formula; symmetry; case; method; E_strain [meV/atom]; σ (uniaxial, tension positive) [GPa]
Li5NCl2; R-3m, #166; -1.5% [1-100] uniaxial strain; PET-MAD-S 1.6 (machine-learned potential); 0.818; -1.309